DFT results

chalcopyrite CuAlSe2 was studied in strained cells' stresses (r2SCAN), where its longitudinal modulus CL as entered in AMSET equals 114 GPa. Nb2Ni3Se8 (No. 55) was studied in strained cells' stresses (r2SCAN), where its longitudinal modulus CL as entered in AMSET equals 65 GPa.